When Sc4AlGa3 (space group Cm) (at 5 GPa) is calculated with r²SCAN, the (V − V$_0$)/V$_0$ is -5.810 %.

We ran r²SCAN on CaIrSn intermetallic (space group #129) (P = 3 GPa) and found that its (V − V$_0$)/V$_0$ is -3.729 %.